Calculated properties

When the Si_2Ge≡Ge• dangling bond with added O, near the SiO2/relaxed Si0.5Ge0.5(001) interface (0.9 Å into the Si0.5Ge0.5 from interface 1) is calculated with TASK (remark: one site in one model; a lower structure may be missing; the passivant also bonds to other atoms; its rebonding leaves an atom further out short of a bond; the same calculation in HSE06 missed its lab check), the (0/-1) charge transition level above the VBM of Si0.5Ge0.5 is 0.75 eV.